Task: estimate the PBEsol+SOC result for Nb2Al (I4/mmm) (on the lattice of Nb2In) (remark: without LO-TO splitting).
Answer: maximum zone-center phonon frequency (no LO-TO splitting) 246 1/cm

Q: What does MS-PBEl give for Al4Cu3Ti (P4/mmm) (in the TiCu3Zn4 lattice)?
A: The DOS within ~0.2 eV of EF is 0.588 states/eV per atom.